Simulation summary

At the level of a mean-field microkinetic model on optB88-vdW//rev-vdW-DF2 (worse than guessing on published processes), the thermal ALD cycle Ru(chd)(CO)₃ / purge / O₃ / purge for Ru on Ru(10-11) (doses: 10 Pa for 2 s then 100 Pa for 10 s, with 5 s purges, chd: 1,3-cyclohexadiene) (remark: this model missed its lab check; the precursor already loosens a ligand as it lands; the model has no sink for the precursor's carbon, so any that stays limits growth; saturation is unsure, as dense layers rebuild the surface; unlimited, CVD-like growth from an endless supply of gas, with solid C favoured) shows a net growth per cycle of ruthenium at a deposition temperature of 300 °C of 110000 atoms/nm² and a net growth per cycle of ruthenium at a deposition temperature of 400 °C of 110000 atoms/nm².